monoclinic HfO₂ [P2₁/c, no. 14], pair made of a Si atom occupying a Hf lattice site and a Sc atom occupying a Hf lattice site (Si_Hf–Sc_Hf), minimum-energy configuration at every charge state by r2SCAN meta-GGA (remark: not checked against measurements) -> (2-/-) thermodynamic transition level above the valence band edge 4.01 eV, pressure coefficient of the energy separation from the VBM up to the (-1/-2) level 28 meV/GPa, rate of change with pressure of EC − ET for the (-1/-2) level -23 meV/GPa